First-principles data

## SrPd4Bi2 (space group I4/mcm), Au substituting for Pd, 6.25% Au
r2SCAN+SOC results
DOS near EF (about ±0.4 eV): 0.490 states/eV per atom

## MgRh2Si (space group Fm-3m, no. 225), neutral silicon on the magnesium site, 32-atom host supercell
GGA-PBEsol results
DOS near EF (about ±0.4 eV): 0.503 states/eV per atom

## MnGaGe (space group P4/nmm, no. 129), iron incorporated on the manganese sublattice, 1 out of 8
LDA results
DOS near EF (about ±0.4 eV): 0.708 states/eV per atom
spin polarization P close to the Fermi level: -17.71 %
total magnetic moment per cell: 16.8 μ_B
largest on-site spin moment: 2.389 μ_B

## Y3NiIn3Si2 (space group P31m, no. 157)
N12 results
DOS near EF (about ±0.4 eV): 0.485 states/eV per atom

## KGa (space group Pnma, no. 62), neutral hydrogen in an interstitial position, 32-atom host supercell
GGA-PBEsol results
DOS near EF (about ±0.4 eV): 0.348 states/eV per atom

## Y6Sb2As3Te (space group P-1), neutral Sb-on-As antisite (site 1 of 2), 36-atom cell
HSE results
DOS near EF (about ±0.4 eV): 0.177 states/eV per atom

## Nb6CN2 (space group P312, no. 149), arsenic incorporated on the nitrogen sublattice (site 2 of 2), 1 out of 6
r2SCAN+rVV10 results
DOS near EF (about ±0.4 eV): 0.390 states/eV per atom

## 4H(b)-TaSe2
HISS results
DOS near EF (about ±0.4 eV): 0.442 states/eV per atom

## Au3Sn2Bi2 (space group C2/m), As substituting for Bi, 25% As
HISS results
DOS near EF (about ±0.4 eV): 0.318 states/eV per atom

## Nb4WAl (space group C2/m, no. 12)
HSE results
DOS near EF (about ±0.4 eV): 0.732 states/eV per atom

## Sc5Rh2Au (space group Fmmm, no. 69), neutral scandium vacancy defect (9-fold site), 32-atom host supercell
GGA-PBEsol results
DOS near EF (about ±0.4 eV): 0.911 states/eV per atom

## Mo7Ni (space group Im-3m, no. 229), neutral nickel vacancy defect, 32-atom host supercell
r²SCAN results
remark: doubtful: the average over energy may be far from the value at the Fermi level itself, and can even change the other way
DOS near EF (about ±0.4 eV): 0.823 states/eV per atom

## A15 Nb3Ge
r2SCAN-L results
DOS near EF (about ±0.4 eV): 1.126 states/eV per atom

## Li2NiCuO4 (space group P2/m), neutral O vacancy (3-fold site), 32-atom cell
r²SCAN results
DOS near EF (about ±0.4 eV): 0.121 states/eV per atom
spin polarization P close to the Fermi level: -13.65 %
largest on-site spin moment: 0.780 μ_B

## Nb3Mo3SnGe (space group R3), neutral Ge-on-Sn antisite, 32-atom cell
r2SCAN+SOC results
DOS near EF (about ±0.4 eV): 0.433 states/eV per atom

## BaMgAgGe2 (space group I-4m2, no. 119), silicon incorporated on the germanium sublattice, 1 out of 10
PBEsol+D3(BJ) results
DOS near EF (about ±0.4 eV): 0.283 states/eV per atom